First-principles data

At the OFR2 level, InTlS in C2/m, #12 shows an average DOS within approximately ±0.2 eV of the Fermi level of 0.128 states/eV per atom.

At the r2SCAN level, Ni4Zr2HfAs4 in Pm, #6 shows an average DOS within approximately ±0.4 eV of the Fermi level of 0.356 states/eV per atom.